| Formula | Functional | Remark | Electronic reaction energy [eV] | Reaction free energy with each gas at 1 bar (200 °C) [eV] | Reaction free energy with each gas at 1 bar (300 °C) [eV] | Reaction free energy with each gas at 1 bar (400 °C) [eV] |
|---|---|---|---|---|---|---|
| reaction Mo((CH3)3CN)2(N(CH3)2)2(g) + 3 SiH2I2(g) → MoSi2(s) + 2 (CH3)3CNH2(g) + 2 CH3NCH2(g) + SiI2(g) + 4 HI(g) | r²SCAN+rVV10//rev-vdW-DF2 | this method missed its lab check, putting depositions too far uphill | 3.40 | -0.05 | -0.73 | -1.40 |